DSH run on BiSbS3 (space group Pmn2_1) finished: calculated lowest direct band-gap energy E_dir = 1.921 eV
rVV10 run on AcF2I (space group P-3m1), -2.4% uniaxial strain along [1-100] finished: calculated lowest direct band-gap energy E_dir = 4.049 eV